titanium chromium aluminum carbide TiCr$_2$AlC$_2$ in P6$_3$/mmc, +2% uniaxial strain along [0001] by PBEsol -> volume 10.7 Å³/atom
CFN in I4mm, at 4 GPa by r²SCAN+D3(BJ) (remark: without LO-TO splitting) -> highest phonon wavenumber at q = 0 (without LO–TO splitting) 2375 cm^-1